## Cu2HgGeSeS3 (Cm)
DFT (r2SCAN) results
lattice thermal conductivity along a at 300 K by the Boltzmann equation in r2SCAN: 1.87 W/(m K)
lattice thermal conductivity along b at 300 K by the Boltzmann equation in r2SCAN: 1.71 W/(m K)
lattice thermal conductivity along c at 300 K by the Boltzmann equation in r2SCAN: 1.32 W/(m K)
free path beyond which half of the heat is carried at 300 K by the Boltzmann equation in r2SCAN: 58.9 nm
mean lattice thermal conductivity with one isotope of each element at 300 K by the Boltzmann equation in r2SCAN: 1.55 W/(m K)
share of the heat-carrying phonons' scattering that is by four-phonon collisions at 300 K by the Boltzmann equation in r2SCAN: 21.7 %

## Au2SnF8 (P-1)
r2SCAN+rVV10 results
lattice thermal conductivity along a at 300 K by the Boltzmann equation in r2SCAN: 1.99 W/(m K)
lattice thermal conductivity along b at 300 K by the Boltzmann equation in r2SCAN: 1.29 W/(m K)
lattice thermal conductivity along c at 300 K by the Boltzmann equation in r2SCAN: 1.66 W/(m K)
free path beyond which half of the heat is carried at 300 K by the Boltzmann equation in r2SCAN: 8.5 nm
mean lattice thermal conductivity with one isotope of each element at 300 K by the Boltzmann equation in r2SCAN: 1.68 W/(m K)
share of the heat-carrying phonons' scattering that is by four-phonon collisions at 300 K by the Boltzmann equation in r2SCAN: 22.6 %

## CdSiN2 (Pna2_1)
DFT (r2SCAN) results
lattice thermal conductivity along a at 300 K by the Boltzmann equation in r2SCAN: 24.00 W/(m K)
lattice thermal conductivity along b at 300 K by the Boltzmann equation in r2SCAN: 27.00 W/(m K)
lattice thermal conductivity along c at 300 K by the Boltzmann equation in r2SCAN: 28.68 W/(m K)
free path beyond which half of the heat is carried at 300 K by the Boltzmann equation in r2SCAN: 423.2 nm
mean lattice thermal conductivity with one isotope of each element at 300 K by the Boltzmann equation in r2SCAN: 27.73 W/(m K)
share of the heat-carrying phonons' scattering that is by four-phonon collisions at 300 K by the Boltzmann equation in r2SCAN: 5.6 %

## CdGa4As4S (R3m)
DFT (r2SCAN) results
lattice thermal conductivity along a at 300 K by the Boltzmann equation in r2SCAN: 19.36 W/(m K)
lattice thermal conductivity along b at 300 K by the Boltzmann equation in r2SCAN: 19.36 W/(m K)
lattice thermal conductivity along c at 300 K by the Boltzmann equation in r2SCAN: 9.46 W/(m K)
free path beyond which half of the heat is carried at 300 K by the Boltzmann equation in r2SCAN: 93.5 nm
mean lattice thermal conductivity with one isotope of each element at 300 K by the Boltzmann equation in r2SCAN: 16.43 W/(m K)
share of the heat-carrying phonons' scattering that is by four-phonon collisions at 300 K by the Boltzmann equation in r2SCAN: 12.6 %

## MnSc2O4 (Fd-3m)
DFT (r2SCAN) results
remark: without scattering by spins
lattice thermal conductivity along a at 300 K by the Boltzmann equation in r2SCAN: 17.22 W/(m K)
lattice thermal conductivity along b at 300 K by the Boltzmann equation in r2SCAN: 17.22 W/(m K)
lattice thermal conductivity along c at 300 K by the Boltzmann equation in r2SCAN: 17.22 W/(m K)
mean lattice thermal conductivity with one isotope of each element at 300 K by the Boltzmann equation in r2SCAN: 17.23 W/(m K)
lattice thermal conductivity in its best direction at 300 K by the Boltzmann equation in r2SCAN: 17.22 W/(m K)

## Ru2Ge3 (Pbcn)
DFT (r2SCAN) results
lattice thermal conductivity along a at 300 K by the Boltzmann equation in r2SCAN: 2.33 W/(m K)
lattice thermal conductivity along b at 300 K by the Boltzmann equation in r2SCAN: 2.54 W/(m K)
lattice thermal conductivity along c at 300 K by the Boltzmann equation in r2SCAN: 3.19 W/(m K)
free path beyond which half of the heat is carried at 300 K by the Boltzmann equation in r2SCAN: 28.7 nm
mean lattice thermal conductivity with one isotope of each element at 300 K by the Boltzmann equation in r2SCAN: 2.77 W/(m K)
share of the heat-carrying phonons' scattering that is by four-phonon collisions at 300 K by the Boltzmann equation in r2SCAN: 7.7 %

## AgZn2GaSe4 (I-42m)
DFT (r2SCAN) results
lattice thermal conductivity along a at 300 K by the Boltzmann equation in r2SCAN: 3.00 W/(m K)
lattice thermal conductivity along b at 300 K by the Boltzmann equation in r2SCAN: 3.00 W/(m K)
lattice thermal conductivity along c at 300 K by the Boltzmann equation in r2SCAN: 2.80 W/(m K)
free path beyond which half of the heat is carried at 300 K by the Boltzmann equation in r2SCAN: 51.8 nm
mean lattice thermal conductivity with one isotope of each element at 300 K by the Boltzmann equation in r2SCAN: 2.96 W/(m K)
share of the heat-carrying phonons' scattering that is by four-phonon collisions at 300 K by the Boltzmann equation in r2SCAN: 23.0 %

## AgMgAlTe3 (Cm)
r2SCAN+rVV10 results
lattice thermal conductivity along a at 300 K by the Boltzmann equation in r2SCAN: 1.96 W/(m K)
lattice thermal conductivity along b at 300 K by the Boltzmann equation in r2SCAN: 2.80 W/(m K)
lattice thermal conductivity along c at 300 K by the Boltzmann equation in r2SCAN: 1.94 W/(m K)
free path beyond which half of the heat is carried at 300 K by the Boltzmann equation in r2SCAN: 78.8 nm
mean lattice thermal conductivity with one isotope of each element at 300 K by the Boltzmann equation in r2SCAN: 2.22 W/(m K)
share of the heat-carrying phonons' scattering that is by four-phonon collisions at 300 K by the Boltzmann equation in r2SCAN: 25.0 %

## HfMoN2 (Pnma)
DFT (r2SCAN) results
remark: without scattering by electrons; metallic, and in good metals electrons carry most of the heat; the lattice part leaves out scattering by electrons, so may be too high
lattice thermal conductivity along a at 300 K by the Boltzmann equation in r2SCAN: 9.57 W/(m K)
lattice thermal conductivity along b at 300 K by the Boltzmann equation in r2SCAN: 22.05 W/(m K)
lattice thermal conductivity along c at 300 K by the Boltzmann equation in r2SCAN: 9.83 W/(m K)
mean lattice thermal conductivity with one isotope of each element at 300 K by the Boltzmann equation in r2SCAN: 14.69 W/(m K)
lattice thermal conductivity in its best direction at 300 K by the Boltzmann equation in r2SCAN: 22.05 W/(m K)

## La3GaO6 (Cmc2_1)
DFT (r2SCAN) results
lattice thermal conductivity along a at 300 K by the Boltzmann equation in r2SCAN: 2.97 W/(m K)
lattice thermal conductivity along b at 300 K by the Boltzmann equation in r2SCAN: 2.54 W/(m K)
lattice thermal conductivity along c at 300 K by the Boltzmann equation in r2SCAN: 4.19 W/(m K)
free path beyond which half of the heat is carried at 300 K by the Boltzmann equation in r2SCAN: 45.7 nm
mean lattice thermal conductivity with one isotope of each element at 300 K by the Boltzmann equation in r2SCAN: 3.23 W/(m K)
share of the heat-carrying phonons' scattering that is by four-phonon collisions at 300 K by the Boltzmann equation in r2SCAN: 6.0 %

## ordered InSb0.25P0.75 (Amm2)
r2SCAN+rVV10 results
remark: without scattering by electrons
lattice thermal conductivity along a at 300 K by the Boltzmann equation in r2SCAN: 17.45 W/(m K)
lattice thermal conductivity along b at 300 K by the Boltzmann equation in r2SCAN: 14.43 W/(m K)
lattice thermal conductivity along c at 300 K by the Boltzmann equation in r2SCAN: 13.92 W/(m K)
mean lattice thermal conductivity with one isotope of each element at 300 K by the Boltzmann equation in r2SCAN: 15.32 W/(m K)
lattice thermal conductivity in its best direction at 300 K by the Boltzmann equation in r2SCAN: 17.45 W/(m K)

## MgSn(BO3)2 (R-3)
DFT (r2SCAN) results
lattice thermal conductivity along a at 300 K by the Boltzmann equation in r2SCAN: 17.65 W/(m K)
lattice thermal conductivity along b at 300 K by the Boltzmann equation in r2SCAN: 17.65 W/(m K)
lattice thermal conductivity along c at 300 K by the Boltzmann equation in r2SCAN: 12.16 W/(m K)
free path beyond which half of the heat is carried at 300 K by the Boltzmann equation in r2SCAN: 58.6 nm
mean lattice thermal conductivity with one isotope of each element at 300 K by the Boltzmann equation in r2SCAN: 16.56 W/(m K)
share of the heat-carrying phonons' scattering that is by four-phonon collisions at 300 K by the Boltzmann equation in r2SCAN: 3.1 %